Calculated properties

SrCu2SiS3Se (P1, #1), (001)-plane biaxial strain: -0.8% by DFT-PBEsol => strain energy per atom 1.081 meV per atom, direction-averaged in-plane stress σip (positive for tension) -1.050 GPa
InGa2AlAs4 (Amm2, #38), ε_[100] = -3%, uniaxial by DFT-r2SCAN => strain energy per atom 7.674 meV per atom, longitudinal stress in uniaxial tension (+) or compression (−) -3.447 GPa
MgHgGe2As4 (I-4), -2.4% uniaxial strain along [001] by DFT-PBEsol => strain energy per atom 1.791 meV per atom, longitudinal stress in uniaxial tension (+) or compression (−) -0.932 GPa
magnesium carbodiimide (MgCN2) (R-3m, #166), (11-20)-plane biaxial strain: -0.5% by SevenNet-0 (machine-learned potential) => strain energy per atom 0.438 meV per atom, direction-averaged in-plane stress σip (positive for tension) -1.258 GPa
NaLiRaSnSe4 (I-4, #82), ε_[001] = +2.4%, uniaxial by DFT-r2SCAN => strain energy per atom 1.481 meV per atom, longitudinal stress in uniaxial tension (+) or compression (−) 0.651 GPa
ordered Mo0.75W0.25O3 (P1, #1), (001)-plane biaxial strain: -1.5% by DFT-r2SCAN => strain energy per atom 1.730 meV per atom, direction-averaged in-plane stress σip (positive for tension) -1.475 GPa
HfTiSi2O8 (C222), -0.75% uniaxial strain along [010] by DFT-PBEsol => strain energy per atom 0.406 meV per atom, longitudinal stress in uniaxial tension (+) or compression (−) -1.623 GPa
Nb4W (I4/m, #87), (001)-plane biaxial strain: +1.5% by MACE-MPA-0 (machine-learned potential) => strain energy per atom 4.558 meV per atom, direction-averaged in-plane stress σip (positive for tension) 2.834 GPa
NbRhGe (F-43m, #216), ε_[110] = +0.5%, uniaxial by DFT-PBEsol => strain energy per atom 0.239 meV per atom, longitudinal stress in uniaxial tension (+) or compression (−) 1.053 GPa
MgIn2SnO6 (R3), +1% uniaxial strain along [1-100] by DFT-PBEsol => strain energy per atom 0.733 meV per atom, longitudinal stress in uniaxial tension (+) or compression (−) 1.957 GPa
Ga3BP4 (R3m, #160), ε_[0001] = +2%, uniaxial by rVV10 => strain energy per atom 4.232 meV per atom, longitudinal stress in uniaxial tension (+) or compression (−) 3.654 GPa
ScBiSb2Se2Te4 (Pm, #6), biaxially strained by +1.5% in the (010) plane, cell otherwise fixed by r2SCAN+D3(BJ) => strain energy per atom 2.585 meV per atom, direction-averaged in-plane stress σip (positive for tension) 0.842 GPa
Cd3Zn2S4Se (R3m, #160), ε_[11-20] = -1.5%, uniaxial by DFT (LDA) => strain energy per atom 0.936 meV per atom, longitudinal stress in uniaxial tension (+) or compression (−) -0.898 GPa
cubic CsYbCl3, ε_[110] = +1.6%, uniaxial by MACE-MPA-0 (machine-learned potential) => strain energy per atom 0.921 meV per atom, longitudinal stress in uniaxial tension (+) or compression (−) 0.570 GPa
SrPtTeO6 (P312, #149), biaxially strained by -4.5% in the (0001) plane, cell otherwise fixed by vdW-DF3-opt1 => strain energy per atom 66.73 meV per atom, direction-averaged in-plane stress σip (positive for tension) -17.96 GPa
FeRh2In (P4/mmm), -4.5% uniaxial strain along [100] by MACE-MPA-0 (machine-learned potential) => strain energy per atom 17.07 meV per atom, longitudinal stress in uniaxial tension (+) or compression (−) -8.531 GPa
silicon(IV) oxide (SiO2) (P6_322, #182), ε_[0001] = +2.4%, uniaxial by Vashishta (force field) => strain energy per atom 2.047 meV per atom, longitudinal stress in uniaxial tension (+) or compression (−) 1.807 GPa
beta-gallium mononitride, [110], [001] shear strain component = +3% by GFN1-xTB (tight binding) => strain energy per atom 2.535 meV per atom, shearing stress 2.090 GPa
BaTa2As2O11 (R-3m, #166), (11-20)-plane biaxial strain: +2.4% by DFT-PBEsol => strain energy per atom 7.650 meV per atom, direction-averaged in-plane stress σip (positive for tension) 3.190 GPa
Pb6SSe5 (C2/m, #12), (100)-plane biaxial strain: +1% by DFT-r2SCAN => strain energy per atom 1.320 meV per atom, direction-averaged in-plane stress σip (positive for tension) 0.730 GPa
stannite-type AZTS, (001)-plane biaxial strain: +1.5% by optB86b-vdW => strain energy per atom 1.514 meV per atom, direction-averaged in-plane stress σip (positive for tension) 0.737 GPa
Ga3AlAs2Sb2 (R3m, #160), ε_[1-100] = -1%, uniaxial by DFT-r2SCAN => strain energy per atom 0.756 meV per atom, longitudinal stress in uniaxial tension (+) or compression (−) -0.955 GPa
Mg2La2Pd (I4/mmm), -1.5% biaxial strain in the (001) plane by r2SCAN+SOC (remark: doubtful) => strain energy per atom 2.362 meV per atom
magnesium telluride (MgTe) (R3m, #160), biaxially strained by +1% in the (0001) plane, cell otherwise fixed by DFT-PBEsol => strain energy per atom 1.693 meV per atom, direction-averaged in-plane stress σip (positive for tension) 0.798 GPa
Fe7Al2 (P-3m1), +2.4% biaxial strain in the (0001) plane by EAM (force field) => strain energy per atom 13.10 meV per atom, direction-averaged in-plane stress σip (positive for tension) 6.731 GPa
Co2B (I4/mcm), +1.6% biaxial strain in the (001) plane, other dimensions held by MACE-MPA-0 (machine-learned potential) => strain energy per atom 7.490 meV per atom, direction-averaged in-plane stress σip (positive for tension) 8.372 GPa
AlGa2PAs2 (I-4m2), +3% uniaxial strain along [100], other dimensions held by DFT (LDA) => strain energy per atom 8.622 meV per atom, longitudinal stress in uniaxial tension (+) or compression (−) 4.190 GPa
NaInSe2 (P-3m1, #164), biaxially strained by -3% in the (0001) plane, cell otherwise fixed by PET-OMat-S (machine-learned potential) => strain energy per atom 15.74 meV per atom, direction-averaged in-plane stress σip (positive for tension) -3.659 GPa
ordered Sn0.5Ge2.5N4 (F-43m, #216), (001)-plane biaxial strain: +1.6% by PET-MAD-S 1.6 (machine-learned potential) => strain energy per atom 5.258 meV per atom, direction-averaged in-plane stress σip (positive for tension) 4.956 GPa
Ag2AsS3 (Imm2, #44), (100)-plane biaxial strain: -1.5% by DFT-r2SCAN => strain energy per atom 2.567 meV per atom, direction-averaged in-plane stress σip (positive for tension) -1.219 GPa
2H-YCuO2 (P6_3/mmc, #194), [11-20], [1-100] shear strain component = +2.4% by TM => strain energy per atom 1.634 meV per atom, shearing stress 1.363 GPa
LiAgGa2S4 (I-42m, #121), (001)-plane biaxial strain: +2.4% by DFT-r2SCAN => strain energy per atom 6.403 meV per atom, direction-averaged in-plane stress σip (positive for tension) 2.015 GPa